Computed values

DFT-r2SCAN run on Y3Mg3PtAl2 (P-62m) finished: elastic constant C11 = 111 GPa, elastic constant C12 = 33.6 GPa, elastic constant C13 = 57.1 GPa, elastic constant C33 = 91.8 GPa, elastic constant C44 = 59.4 GPa
DFT-r2SCAN run on tau-B6Ni21Sn2 finished: elastic constant C11 = 339 GPa, elastic constant C12 = 184 GPa, elastic constant C44 = 93.6 GPa